formula  system  method  remark  transition level above valence band of bixbyite In2O3 (+7/+5) [eV]  transition level above valence band of bixbyite In2O3 (+7/+3) [eV]
carbon in place of oxygen plus added hydrogen close to where amorphous Al2O3 meets the (001) surface of bixbyite-phase In2O3  2.5 Å past interface 1 into the bixbyite In2O3  r2SCAN  one site in one model; one charge is only metastable; the passivant doesn't stay bonded at the defect; includes a wider rearrangement of the stack; an unsure charge correction; its depth differs with its charge; the same calculation in HSE06 missed its lab check  2.08  1.68